[PBEsol, harmonic] B2 RuAl (space group Pm-3m), element: Ru: PBEsol frequency of the lowest zone-center optical mode (imaginary given as negative) = 321 cm-1, highest Γ-point phonon frequency without LO-TO splitting (PBEsol) = 321 cm-1, PBEsol frequency of the softest cell-doubling mode (negative values denote imaginary modes) = 107 cm-1, largest imaginary phonon frequency from PBEsol (shown as negative, 0 if none) = 0 cm-1, PBEsol highest phonon frequency ω_max = 361 cm-1, ⟨ωph⟩ from PBEsol = 238 cm-1
[anisotropic Eliashberg theory in PBEsol] intermetallic AcNiSn₂ (space group Cmcm, #63): anisotropic Eliashberg Tc = 0.0 K
[r2SCAN meta-GGA] NbVO₅ (niobium vanadium oxide) (space group Pna2₁, #33): static dielectric constant = 76.7
[the Bethe-Salpeter equation (on r2SCAN's bands)] Na₂GeS₃ (space group P2₁/c, #14): total oscillator strength f_tot of the first bright exciton = 0.21 per nm³, oscillator strength f of the lowest-energy bright exciton, maximized over light polarization = 0.6 per nm³, BSE-calculated electron–hole binding energy of the lowest-lying spin-singlet exciton = 0.716 eV, energy of the first bright exciton relative to the lowest singlet = 26 meV, offset above S1 of the lowest singlet exciton that is not optically dark = 26 meV